Computed values

[r²SCAN] N1 Zn1 Zr2 (P6₃/mmc): resistivity times mean free path along worst axis = 32.0 ×10⁻¹⁶ Ω m²